Simulation summary

Q: What does r²SCAN give for FeCoPt6Ni6 (space group Cm, no. 8)?
A: The volume is 13.1 A^3/atom.